{"compound": "Sc8As4S3", "space_group": "C2/m", "system": "Zr substituting for Sc (next to 2 As and 3 S), 1 in 16", "method": "r²SCAN+rVV10", "electronic density of states near the Fermi level (within about 0.4 eV) [states/eV per atom]": 0.400}
{"compound": "rhombohedral BaCaPt3Cu", "space_group": "R3m", "method": "r²SCAN", "electronic density of states near the Fermi level (within about 0.4 eV) [states/eV per atom]": 0.439, "isotropic shear modulus μ (Hill approximation) [GPa]": 39.64, "Young's modulus (Voigt–Reuss–Hill average) [GPa]": 106.2, "formation energy referenced to the R-3m phases of Ca2Pt3Cu and Ba2Pt3Cu [meV/atom]": 43.32, "Poisson's ratio (Hill)": 0.339, "polycrystalline P-wave velocity [km s⁻¹]": 3.726}
{"compound": "tetragonal YIr4Ga6", "space_group": "I-42m", "method": "DFT-LDA", "electronic density of states near the Fermi level (within about 0.4 eV) [states/eV per atom]": 0.521}
{"compound": "monoclinic In4GaAlSb6", "space_group": "C2", "system": "Sn_In (site 1 of 4), sublattice concentration 1/12", "method": "HISS", "electronic density of states near the Fermi level (within about 0.4 eV) [states/eV per atom]": 0.342}